We ran DFT (r2SCAN) on tetragonal Na4FeH6 (space group P4/mnc) and found that its volume is 12.3 Å³ per atom.
When tetragonal KNaSmNbO5 (space group P4/nmm) is calculated with DFT (r2SCAN), the shear modulus is 41.8 GPa, the Young's modulus is 108 GPa, the Poisson ratio is 0.29, the density is 4.81 g/cm³, the hydrostatic bulk modulus is 83.6 GPa and the universal anisotropy index is 0.75.
When Rb2PaCl6 (space group P-3m1) is calculated with r2SCAN+rVV10, the mean Bader basin volume (Rb) is 28.7 Å³, the mean Bader basin volume (Pa) is 19.3 Å³ and the mean Bader basin volume (Cl) is 32.4 Å³.
When orthorhombic CaYIr6B4 (space group Pmmm) is calculated with DFT (r2SCAN), the electrons per atom (filled shells, Y 4d) is 2.1, the band centre from the Fermi level (filled shells, Y 4d) is -3.11 eV, the electrons per atom (filled shells, Ir 5d) is 7.9, the band centre from the Fermi level (filled shells, Ir 5d) is -3.85 eV, the electrons per atom (filled shells, B 2p) is 2.6 and the band centre from the Fermi level (filled shells, B 2p) is -5.34 eV.
When triclinic CsCuInP6O18 (space group P-1) is calculated with r2SCAN+U, the calculated band gap is 2.80 eV.
When hexagonal LaInAl (space group P-6m2) is calculated with DFT (r2SCAN), the interband ε2 (3 eV) is 14 and the interband ε2 (5 eV) is 9.4.
We ran DFT (r2SCAN) on orthorhombic NbPd2 (space group Immm) and found that its unscreened plasma energy of free electrons is 6.00 eV, its least unscreened plasma energy over polarisations is 4.47 eV, its lowest plasmon is 10.58 eV, its sunlight absorbed by an opaque piece is 40 %, its daylight through a 10 nm film is 20 % and its width of hyperbolic range is 0.00 eV.
We ran DFT (r2SCAN) on tetragonal NiCu5Zn2 (space group P4/mmm) and found that its states at the Fermi level per eV per atom of its element (Ni 3d) is 0.80, its states at the Fermi level per eV per atom of its element (Cu 3d) is 0.096 and its states at the Fermi level per eV per atom of its element (Zn 3d) is 0.011.